orthorhombic Ca2Ir2Ni(100) surface in Immm, t_film = 6.5 Å; DFT (LDA); surface energy 2.0 J/m²